r2SCAN+SOC predicts that Zr3Hf3C2P2 [Cm] (remark: doubtful: it includes the strain energy of another functional's geometry) has an energy relative to the composition-weighted average of Zr3CP and Hf3CP in their Cmcm forms of 1.688 meV per atom.